Calculated properties

Crystal  Symmetry  Case  Theory  Remark  Calculated smallest valence-to-conduction band gap at the same k-point [eV]
GeSi₆C₇  I4̄m2  -  MGGAC  -  2.159
Cu2ZnHfS4  I-42m  -0.8% biaxial strain in the (001) plane  HSE12s+SOC  -  2.546
CaKCsBrI₃  Imm2  at the lattice parameters of CsRbCaBrI₃  DFT (LDA)  -  3.724
B₂NP  P4̄m2  (001)-plane biaxial strain: +1.6%  DFT-PBEsol  -  0.288
LaKFr₂I₆  Fm3̄m  -  HISS  -  4.772
MgCa₄Te₅  Immm  (001)-plane biaxial strain: +1%  HISS  -  2.963
Ba₅Sb₂OSe  P4/mmm  -  DFT (r2SCAN)  -  0.924
Ag3SbO4  P-43n  +2% uniaxial strain along [110], other dimensions held  hybrid DFT (HSE06)  doubtful  0.892